Calculated properties

With r2SCAN, we obtain for CoSn in P6/mmm (CoSn-type structure, in shear on (0001) along [-12-10], other stresses relaxed) a small-strain shear modulus of 80 GPa.